Formula	Symmetry	System	Theory	Lowest optical phonon at the zone centre (negative if imaginary) [cm⁻¹]
Ca3In2	P4/mbm	on the lattice of Ca3Hg2	PBE	72.83